Q: What does r2SCAN+rVV10 give for the band of the antisymmetric deformation of GeH3 bonded to Si (mixed with the antisymmetric deformation of GeH3 bonded to Sn; 2 modes per cell) at the reacting site after the step Ge2H6(g) → GeH3* + GeH3* (at the two atoms of one dimer (bare Si and bare Sn)) on otherwise H-covered Si(001)-2×1 (2.4 nm² cell) (remark: not checked against measurements; the product may have lower forms)?
A: The surface-normal component of the infrared intensity per cell is 1.2 km/mol.

Task: estimate the RPBE at r2SCAN's lattice result for an Al substitutional on Y complexed with a N substitutional on O in bixbyite Y2O3 (charge 0, C1 symmetry, local vibrational mode: the 2nd highest of 2, mainly a stretch of O-Al) (remark: its lab check passed, but had no case like this; may lie within the host's longitudinal optical band).
Answer: wave number within the harmonic approximation 622 cm^-1

Q: What does HSE give for a Sc substitutional on Ti in cubic SrTiO3 (remark: less sure for a partly filled d or f shell; the host's gap is unsure; set by a bond between the host's own atoms, which hardly bind the guest; not checked against measurements)?
A: The E(−/+) - E_VBM is 0.46 eV and the E_CBM - E(−/+) is 2.87 eV.

Q: What does HSE06-D3(BJ)//r2SCAN+rVV10 give for the reaction InMe3 → InMe2* + Me* (dissociative adsorption) on bare monoclinic WO3(001) (in-plane supercell area 1.08 nm²) (remark: not checked against measurements)?
A: The reaction energy ΔE, separated reactants → product is -0.36 eV.

Q: What does HSE06 ΔSCF on r2SCAN+rVV10 geometries give for a C atom (bonded to 3 H and Hf) of intact adsorbed HfCp2Me2 on surface of dried amorphous SiO2, with exposed Si atoms under strain and 1.4 free OH per square nanometre (adsorbed at an areal density of 0.69/nm²) (remark: not checked against measurements; one small patch, and a learned potential made the glass; the surface is metastable, as it has a lower form; partly dissociated, with a bond stretched by over 18%; at best metastable, as a reacted form is lower)?
A: The core-level C 1s binding-energy shift (relative to C bonded to 3 H and Hf in gaseous HfCp2Me2) is 1.62 eV.

Task: estimate the PBEsol ΔSCF on HSE06 geometries result for an O atom (bonded to 3 Hf at 2.02 to 2.09 Å; 2.5 Å from the defect's centre; 3.3 Å into the monoclinic HfO2 from the interface) at an O vacancy (charge -2; 2.5 Å into the monoclinic HfO2 from the interface) in a stack of monoclinic HfO2(001) on amorphous SiO2 (remark: atoms' shifts narrowly missed their lab check; one small model of the interface).
Answer: ΔBE of O 1s (reference: mean line inside monoclinic HfO2, defect absent) -0.80 eV, initial-state O 1s binding-energy shift with respect to the mean peak position inside the monoclinic HfO2 without the defect -0.75 eV and final-state component of the O 1s CLS vs. the mean line in the interior of pristine m-HfO2 -0.05 eV

Task: estimate the LDA + Kubo-Greenwood on PBEsol geometries result for antisite mixing between the sublattices of Al3Ti (I4/mmm) (D0_22-type, order parameter η = 0.00 (η = 1 ordered, η = 0 random), moments initialized parallel, no thermal atomic motion, isotropic average) (remark: not checked against measurements; a cell changed shape, which a film might not allow; relaxed without spin).
Answer: residual electrical resistivity of the up-spin subband alone (initial moments taken as spin up) 230 μΩ·cm and residual electrical resistivity of the down-spin subband alone (initial moments taken as spin up) 230 μΩ·cm

Task: estimate the HSE result for a C substitutional on B complexed with an O substitutional on N in cubic BN (charge -1, spin 1/2, about Cs symmetry, nucleus: C with 2 N at 1.43 Å and 1 B at 1.58 Å, part of the defect and with the most spin).
Answer: isotropic ¹³C hyperfine coupling constant 318 MHz, dipolar part of the ¹³C hyperfine interaction, (A∥ − A_iso)/2 78.0 MHz, N↑ − N↓ in the atom's Voronoi cell 0.668 electrons, integrated s spin density inside the atomic PAW sphere 0.056 electrons and p-projected spin magnetization within the atom's PAW sphere 0.418 electrons